compound & space group & system & functional & remark & result \\
\hline
clean Si(001)-2×1 & - & band of the symmetric Si-Cl stretch of Cl bonded to Si (mixed with the Si-Si stretch of SiH bonded to two Cl and Si; one mode per cell) at the reacting site after the step SiH2Cl2(g) → SiHCl2* + H* (at the two atoms of one dimer (bare Si and bare Si)), 2.4 nm² cell & GGA-PBEsol & the product may have lower forms & mean length of the stretching bonds 2.058 Å \\
β-Ga2O3 & C2/m & interstitial Ga, in its lowest form at each charge & DD-r2SCAN & not checked against measurements & relaxation volume (charge +1, Fermi level at the valence band top) 18.7 Å³; relaxation volume (charge +1, Fermi level at the conduction band bottom) 25.9 Å³; slope of the formation energy with tensile biaxial strain in the (001) plane (charge +1, Fermi level at the valence band top) -318 meV/%; slope of the formation energy with tensile strain under uniaxial stress along [100] (charge +1, Fermi level at the valence band top) -112 meV/% \\
pristine Pt(111) & - & O atom (bonded to 3 Pt of the surface) of the adsorbed product of the step RuO4 → RuO3* + O*, surface coverage 0.94 nm⁻² & PBEsol ΔSCF on r2SCAN+rVV10 geometries & not checked against measurements; the program warned about the relaxation's electronic state; the product may have lower forms & core-level O 1s binding-energy shift (relative to O bonded to Ru in gaseous RuO4, after adding the adsorbate-free surface's work function) -3.30 eV \\
Ti(N(CH3)2)Cl adsorbed on N/Ti-terminated TiN(100) & - & - & rev-vdW-DF2 & this method missed its lab check & formation energy (against Ti(s), CH4(g), NH3(g), HCl(g) and H2(g)) -1.07 eV \\